orthorhombic Pt6GeSi2 (space group Fmmm) | GGA-PBEsol | formation energy from the elements -0.61 eV per atom
trigonal PtCo2Fe3 (space group P-3m1) | r2SCAN meta-GGA | density 10.70 g/cm3 | avg. NN distance r_NN 2.458 Å | lattice parameter along the a axis 4.120 Å | c-axis lattice parameter 5.073 Å | mean Pt-site bond distance (CN = 8) 2.566 Å
rhombohedral GaZnAsS (space group R3m) | HSE06 hybrid DFT | calculated lowest direct bandgap 1.835 eV
rhombohedral Cd7Se3Te4 (space group R3m) | r2SCAN meta-GGA | hole eff. mass (directional harmonic avg.) 0.259 m₀
orthorhombic Ni2Mg (space group Pnma) | HSE06 hybrid DFT | electronic density of states near the Fermi level (within about 0.4 eV) 0.483 states/eV per atom | G_Hill 49.29 GPa | VRH Young's modulus 130.3 GPa | Poisson's ratio from the Hill-averaged bulk and shear moduli 0.322 | longitudinal sound speed in the polycrystalline material 5.447 km/s | speed of sound (shear waves, polycrystal) 2.790 km/s
tetragonal Be2Hg2MgSe5 (space group I-4m2) | HSE06 hybrid DFT | volume per atom 23.4 Å^3/atom
CdS (space group R3m), at 3 GPa | HSE06 hybrid DFT | conduction-band effective mass 0.17 m₀ [experiment: CdS (wurtzite, P63mc) at ambient pressure: electron mass 0.21 m_e (300 K)]
InAlWO6 (space group P-31c), +1.2% biaxial strain in the (11-20) plane | HSE06 hybrid DFT | calculated bandgap 3.97 eV